First-principles data

- oxygen vacancy (V_O) close to the interface between amorphous Hf₀.₅Zr₀.₅O₂ and amorphous SiO₂, 5.4 Å into the amorphous SiO2 from interface 1, total charge 0, reaction: Si-Si + H2 → Si-H + H-Si: hybrid DFT (HSE06) (remark: one path at one site in one model; the products have a lower arrangement; not checked against measurements) relative energy of the final state (zero: separated neutral site and H₂ gas molecule) 1.60 eV
- O vacancy in the near-interface region of amorphous Al₂O₃ on a single MoS₂ layer, 3.7 Å into the amorphous Al2O3 from interface 1, total charge 0, reaction: the O vacancy + H2 → 2 H on its cations: HISS (remark: one path at one site in one model; an end point may not be fully relaxed; may include a change elsewhere in the stack; not checked against measurements) relative energy of the final state (zero: separated neutral site and H₂ gas molecule) -0.35 eV